Computed values

GaInSb2 [C222, no. 21] was studied in MACE-MPA-0 (machine-learned potential), where its G_VRH equals 16.86 GPa, its VRH Young's modulus equals 45.22 GPa, its ν_H equals 0.341, its longitudinal sound velocity v_l (polycrystalline) equals 3.204 km s⁻¹, its transverse elastic wave velocity in the polycrystal equals 1.573 km s⁻¹ and its elastic-constant Debye temperature T_D equals 177.4 K.
In4P3Sb [P-43m, no. 215] was studied in PET-OMat-S+D3(BJ) (machine-learned potential), where its G_VRH equals 26.80 GPa, its VRH Young's modulus equals 69.29 GPa, its elastic constant C11 equals 78.65 GPa, its elastic constant C12 equals 44.23 GPa, its elastic constant C44 equals 36.06 GPa and its ν_H equals 0.293.
Within PET-OMAD-S (machine-learned potential), Ru2Ti3Zn [P4/mmm, no. 123] is found to have a G_VRH of 83.57 GPa, a VRH Young's modulus of 214.5 GPa, an elastic constant C11 of 301.3 GPa, an elastic constant C12 of 102.5 GPa, an elastic constant C13 of 112.4 GPa and an elastic constant C33 of 236.0 GPa.
Within GFN1-xTB (tight binding), AlGa4P5 [Imm2, no. 44] is found to have a G_VRH of 39.07 GPa, a VRH Young's modulus of 98.58 GPa, a ν_H of 0.262, an empirically estimated Vickers hardness of 5.900 GPa, a longitudinal sound velocity v_l (polycrystalline) of 5.933 km s⁻¹ and a transverse elastic wave velocity in the polycrystal of 3.372 km s⁻¹.
Li2InAlSe2S2 [C2] was studied in MACE-MPA-0 (machine-learned potential), where its G_VRH equals 18.58 GPa, its VRH Young's modulus equals 47.52 GPa, its highest Gamma-point phonon wavenumber of the calculated cell equals 401.3 cm-1, its mixing energy relative to Li2InAlSe4 and Li2InAlS4 in the I-4 structure equals 7.546 meV/atom, its ν_H equals 0.279 and its longitudinal sound velocity v_l (polycrystalline) equals 4.254 km s⁻¹.
Within MACE-MPA-0 (machine-learned potential), Cd4SnSiO8 [I-4] is found to have a G_VRH of 15.26 GPa, a VRH Young's modulus of 42.66 GPa, an elastic constant C11 of 83.69 GPa, an elastic constant C12 of 66.18 GPa, an elastic constant C13 of 58.19 GPa and an elastic constant C33 of 92.29 GPa.
BeSeTe4Zn4 [R3m, no. 160] was studied in PET-OMAD-S+D3(BJ) (machine-learned potential), where its G_VRH equals 25.79 GPa, its VRH Young's modulus equals 67.40 GPa, its elastic constant C11 equals 97.21 GPa, its elastic constant C12 equals 39.53 GPa, its elastic constant C13 equals 35.22 GPa and its elastic constant C33 equals 108.6 GPa.
Within SevenNet-0 (machine-learned potential), Mn2Nb3Pd [P4/mmm, no. 123] is found to have a G_VRH of 53.09 GPa, a VRH Young's modulus of 146.8 GPa, an elastic constant C11 of 287.7 GPa, an elastic constant C12 of 185.0 GPa, an elastic constant C13 of 168.8 GPa and an elastic constant C33 of 254.3 GPa.
Within PET-OMat-S (machine-learned potential), IrMgScSi [F-43m, no. 216] is found to have a G_VRH of 43.62 GPa, a VRH Young's modulus of 118.0 GPa, an elastic constant C11 of 161.1 GPa, an elastic constant C12 of 120.4 GPa, an elastic constant C44 of 72.20 GPa and a ν_H of 0.353.
Within PET-MAD-S 1.6 (machine-learned potential), CaPd2Zn2 [I4/mmm, no. 139] is found to have a G_VRH of 21.37 GPa, a VRH Young's modulus of 58.85 GPa, an elastic constant C11 of 94.33 GPa, an elastic constant C12 of 59.24 GPa, an elastic constant C13 of 75.19 GPa and an elastic constant C33 of 132.6 GPa.
Within PBEsol, AlB3P2Sb2 [P3m1, no. 156] is found to have a G_VRH of 71.42 GPa, a VRH Young's modulus of 175.0 GPa, an elastic constant C11 of 201.0 GPa, an elastic constant C12 of 66.26 GPa, an elastic constant C13 of 37.46 GPa and an elastic constant C33 of 274.8 GPa.
Within MACE-MPA-0 (machine-learned potential), NiPtW [I4mm, no. 107] is found to have a G_VRH of 91.23 GPa, a VRH Young's modulus of 243.2 GPa, an elastic constant C11 of 408.5 GPa, an elastic constant C12 of 173.8 GPa, an elastic constant C13 of 192.9 GPa and an elastic constant C33 of 281.9 GPa.